PBEsol run on FeGeSi(010) (Ima2), 11.4 Å slab finished: density of states within about 0.2 eV of the Fermi energy = 0.544 states/eV per atom, spin polarisation near the Fermi level = -8.05 %, maximum atom-resolved spin moment = 1.044 μB